La2NIBr2 (C2/m) / hybrid DFT (HSE06) / calculated least direct gap 2.88 eV / calculated band gap with spin-orbit coupling 2.66 eV / calculated least direct gap with spin-orbit coupling 2.72 eV
CrNiRh$_{2}$ (#47) / DFT (r2SCAN) / field gradient Vzz (Cr) 2.16 ×10²¹ V/m² / field gradient's asymmetry (Cr) 0.87 / quadrupole coupling size (Cr) 7.84 MHz / highest NQR line (Cr) 4.39 MHz / field gradient Vzz (Ni) 2.96 ×10²¹ V/m² / field gradient's asymmetry (Ni) 0.30
PdN$_{2}$O$_{2}$ (#166) / r2SCAN+rVV10 / electron density of states mass 10 m_e / effective density of conduction states at 300 K 8.4e+20 per cm³ / distance to the next conduction band 0.67 eV / hole mass 6.6 m_e / hole density of states mass 12 m_e / effective density of valence states at 300 K 1.1e+21 per cm³
TlBrF (#6) / hybrid DFT (HSE06) / calculated band gap 2.51 eV
CsCoMnCl$_{6}$ (#5) / r2SCAN+U+rVV10 / largest spin moment within a sphere 3.80 μB
samarium oxycarbonate (Sm$_{2}$O$_{2}$(CO$_{3}$)) (#63) / r2SCAN shifted to the HSE06 gap / refractive index at long wavelengths 1.85 / electronic permittivity 3.43 / refractive index at 589 nm 1.88 / birefringence at long wavelengths 0.090 / birefringence at 589 nm 0.095 / Abbe number 51
HfMgRh₂ (Fm3̄m) / DFT (r2SCAN) / states at Fermi level with spin-orbit coupling 0.19 per eV per atom / cohesive energy with spin-orbit coupling 5.47 eV/atom
Sc$_{3}$ZrPt$_{4}$ (#139) / DFT (r2SCAN) / nearest neighbours (Sc–Pt) 2.85 Å / nearest neighbours (Zr–Pt) 2.85 Å
MnFeGaO$_{4}$ (#74) / hybrid DFT (HSE06) / calculated band gap 2.24 eV
Sr$_{2}$VN$_{3}$ (#64) / hybrid DFT (HSE06) / calculated band gap 2.48 eV
Ba$_{2}$SnBi$_{4}$ (#139) / r2SCAN+rVV10 / interband ε2 (0.5 eV) 85 / interband ε2 (0.75 eV) 42 / interband ε2 (1 eV) 24 / interband ε2 (1.25 eV) 18 / interband ε2 (1.5 eV) 16 / interband ε2 (2 eV) 9.9
Ca$_{6}$Pt$_{5}$Au (#71) / DFT (r2SCAN) / width of hyperbolic range 0.00 eV / mean interband ε2 from 800 to 2500 nm 35
1T-TiSeS / r2SCAN+rVV10 / plasma frequency 1.13 eV / rms Fermi velocity 3.00 ×10⁵ m/s / resistivity times mean free path 137 ×10⁻¹⁶ Ω m² / lowest plasma frequency 0.40 eV / highest plasma frequency 1.35 eV / resistivity times mean free path along best axis 99.7 ×10⁻¹⁶ Ω m²
Cl₄KTlV (I4mm) / r2SCAN+U+rVV10 / net magnetic moment 0.00 μB per atom
Rb$_{3}$Ca$_{2}$NpS$_{6}$ (#12) / r2SCAN+rVV10 / electron mass (along b) 3.3 m_e / electron mass (at 4° from a) 4.0 m_e / electron mass (at 4° from the normal to the ab plane) 7.9 m_e
PdInF$_{6}$ (#2) / DFT (r2SCAN) / mean electron effective mass 4.40 electron masses